Computed values

| formula | symmetry | system | theory | remark | result |
|---|---|---|---|---|---|
| Au | Fm-3m | - | r2SCAN+D3(BJ) | - | near-Fermi-level density of states (DOS, window half-width ≈ 0.2 eV) 0.268 states/eV per atom; avg. Fermi velocity v_F 14.29 10⁵ m/s |
| CNb2S (010) | Imm2 | 7.9 Å thin film | PBE | - | near-Fermi-level density of states (DOS, window half-width ≈ 0.2 eV) 0.670 states/eV per atom |
| AsNb2P (100) | Imm2 | 6.8 Å thin film | WC | - | near-Fermi-level density of states (DOS, window half-width ≈ 0.2 eV) 0.658 states/eV per atom |
| CoMnS2 (11-20) | R-3m | 6.8 Å thin film | PBEsol | doubtful | near-Fermi-level density of states (DOS, window half-width ≈ 0.2 eV) 0.643 states/eV per atom; spin polarization near the Fermi level 86.69 %; largest on-site spin moment 3.533 μB |
| CaGe2Mn2 (100) | I4/mmm | 5.9 Å thin film | PBE | - | near-Fermi-level density of states (DOS, window half-width ≈ 0.2 eV) 0.667 states/eV per atom; spin polarization near the Fermi level -27.14 %; largest on-site spin moment 3.213 μB |
| breithauptite (NiSb) | P63/mmc | (10-10) surface, 6.9 Å film | LDA | - | near-Fermi-level density of states (DOS, window half-width ≈ 0.2 eV) 0.834 states/eV per atom |
| fcc Li (001) | - | 8.6 Å thin film | LDA | - | near-Fermi-level density of states (DOS, window half-width ≈ 0.2 eV) 0.515 states/eV per atom |
| In3Ni2 | P-3m1 | - | PBEsol | - | near-Fermi-level density of states (DOS, window half-width ≈ 0.2 eV) 0.323 states/eV per atom |
| NiPtSi2 | - | (110) film, around 9 angstroms thick, outermost nickel swapped out for ruthenium | PBE | - | near-Fermi-level density of states (DOS, window half-width ≈ 0.2 eV) 0.372 states/eV per atom |
| CrB-type SiY | - | - | PBE | - | near-Fermi-level density of states (DOS, window half-width ≈ 0.2 eV) 0.532 states/eV per atom; avg. Fermi velocity v_F 4.339 10⁵ m/s |
| MoSi4W | P4/mmm | - | PBEsol | - | near-Fermi-level density of states (DOS, window half-width ≈ 0.2 eV) 0.089 states/eV per atom |
| MnP2V (100) | Pmn21 | 9.2 Å thin film | AM05 | doubtful | near-Fermi-level density of states (DOS, window half-width ≈ 0.2 eV) 0.863 states/eV per atom |
| TiWSi4 | F222 | - | LDA | - | near-Fermi-level density of states (DOS, window half-width ≈ 0.2 eV) 0.329 states/eV per atom |
| TiNbSi4 | F222 | (110) surface, 4.1 Å film | PBEsol | - | near-Fermi-level density of states (DOS, window half-width ≈ 0.2 eV) 0.641 states/eV per atom |
| Ag3Cd (0001) | P63/mmc | 9.5 Å thin film | PBEsol | - | near-Fermi-level density of states (DOS, window half-width ≈ 0.2 eV) 0.441 states/eV per atom |
| MoNbSe4 | Cm | sheet, thickness of 3 layers | LDA | - | near-Fermi-level density of states (DOS, window half-width ≈ 0.2 eV) 0.613 states/eV per atom |
| GeNi2Si (010) | Pmc21 | 11.3 Å thin film | PBEsol | - | near-Fermi-level density of states (DOS, window half-width ≈ 0.2 eV) 0.484 states/eV per atom |
| Al (110) | Fm-3m | 5.7 Å thin film | PBE+D3(BJ) | doubtful | near-Fermi-level density of states (DOS, window half-width ≈ 0.2 eV) 0.443 states/eV per atom |
| Ti2GeSi3 | P2/c | (001) surface, 4.3 Å film | PBE | - | near-Fermi-level density of states (DOS, window half-width ≈ 0.2 eV) 0.742 states/eV per atom |
| W2MoSi6 | - | (100) film, about 12 Å thick ({112} on the underlying tetragonal axes) | PBE | - | near-Fermi-level density of states (DOS, window half-width ≈ 0.2 eV) 0.336 states/eV per atom |
| hcp Cu (0001) | - | 19.1 Å thin film | PBE | - | near-Fermi-level density of states (DOS, window half-width ≈ 0.2 eV) 0.346 states/eV per atom |
| SrPd2As2 | P4/nmm | (100) surface, 4.4 Å film | PBEsol | - | near-Fermi-level density of states (DOS, window half-width ≈ 0.2 eV) 0.730 states/eV per atom |
| vacancy-ordered double perovskite Cl6Rb2W (111) | Fm-3m | 5.7 Å thin film | PBE | - | near-Fermi-level density of states (DOS, window half-width ≈ 0.2 eV) 1.314 states/eV per atom |
| GeSiW (110) | I4mm | 13.9 Å thin film | RPBE | - | near-Fermi-level density of states (DOS, window half-width ≈ 0.2 eV) 0.554 states/eV per atom |